Simulation summary

InNiPdY(110) surface (F-43m, no. 216), film 9.3 angstroms in thickness by HSE (remark: doubtful: it includes the strain energy of another functional's geometry) → γ_surf 1.0 J/m2
AuAg4In (Cmmm), (010) surface, 12.5 Å film by DFT-LDA (remark: doubtful: it includes the strain energy of another functional's geometry) → γ_surf 1.5 J/m2
Hf3N(11-20) surface (R-3c, no. 167), film 11.0 angstroms in thickness by DFT-LDA (remark: doubtful: it includes the strain energy of another functional's geometry) → γ_surf 2.8 J/m2
Ni2SrP2(100) surface (I4/mmm, no. 139), film 7.8 angstroms in thickness by r²SCAN → γ_surf 1.0 J/m2